DFT results

r²SCAN gives AgWO3 (Pm-3m) a volume per atom of 12 Å³/atom.